We ran LDA on orthorhombic ordered In0.75Ga0.25P (space group Amm2, no. 38) (remark: doubtful: it includes the strain energy of another functional's geometry) and found that its formation energy referenced to the P42/mnm phases of GaP and InP is 19.42 meV atom⁻¹.

When orthorhombic ordered In0.25Ga0.75P (space group Amm2, no. 38) is calculated with optB88-vdW, the formation energy referenced to the P42/mnm phases of GaP and InP is 21.45 meV atom⁻¹.